DFT results

| Compound | System | Method | Mean d(C-Mo) of the bonds to the surface [Å] | Mean d(N-Mo) of the bonds to the surface [Å] | Mean fragment charge (Bader) for the largest adsorbed piece of a molecule [e] | Inhibitor-induced change in the dipole moment of the cell, relative to the uninhibited surface, positive if its positive end points away from the surface [e Å] |
|---|---|---|---|---|---|---|
| pristine Mo(110) | full inhibitor layer of N,N-dimethylaniline (bound by PhNMe2 → C8H10N* + ½ H2), A = 1.54 nm², θ = 2.0 molecules nm⁻² | r2SCAN+rVV10 | 2.43 | 2.24 | -1.69 | 1.71 |